According to r2SCAN+rVV10, PtBi<sub>2</sub>Te [R-3m] has a plasma frequency ω<sub>p</sub> of 7.89 eV, an rms band velocity at the Fermi level of 11.7 ×10⁵ m/s, a ρλ of 9.56 ×10⁻¹⁶ Ω m², a minimum plasma frequency of 7.53 eV, a maximum Drude plasma frequency of 8.56 eV and a ρ<sub>0λ</sub> along the best axis of 7.92 ×10⁻¹⁶ Ω m².